Computed values

Mg2Si (space group Fm-3m, no. 225), uniaxial strain ∥ [111]: -0.8%
functional: GGA-PBEsol
Hill-averaged shear modulus GH: 44.85 GPa
VRH Young's modulus: 106.7 GPa
energy relative to the unstrained structure: 0.488 meV/atom
uniaxial normal stress (compression negative): -0.899 GPa
ν (Hill average): 0.189
longitudinal wave velocity of the polycrystalline aggregate: 7.600 km/s
experiment: unstrained Mg2Si (Fm-3m): shear modulus 47.6 GPa (Voigt average from measured stiffnesses), Poisson's ratio 0.18; unstrained Mg2Si (antifluorite, Fm-3m): Young's modulus 120 GPa

GaBP2 (space group P3m1), +3% biaxial strain in the (0001) plane
functional: GGA-PBEsol
Hill-averaged shear modulus GH: 73.72 GPa
VRH Young's modulus: 174.3 GPa
single-crystal elastic constant C11: 178.5 GPa
single-crystal elastic constant C12: 36.45 GPa
single-crystal elastic constant C13: 31.21 GPa

NaLiCl2 (space group P4/mmm)
functional: GGA-PBEsol
Hill-averaged shear modulus GH: 18.37 GPa
VRH Young's modulus: 45.76 GPa
frequency of the highest optical mode at Γ in the computed cell: 247.8 cm-1
excess enthalpy over a mechanical mixture of Fm-3m LiCl and Fm-3m NaCl: 39.01 meV/atom
ν (Hill average): 0.246
longitudinal wave velocity of the polycrystalline aggregate: 5.025 km/s

K2CaMgF6 (space group Fm-3m, no. 225)
functional: GGA-PBEsol
Hill-averaged shear modulus GH: 32.71 GPa
VRH Young's modulus: 83.66 GPa
frequency of the highest optical mode at Γ in the computed cell: 501.2 cm-1
ν (Hill average): 0.279
longitudinal wave velocity of the polycrystalline aggregate: 6.066 km/s
S-wave velocity of the polycrystalline material: 3.358 km/s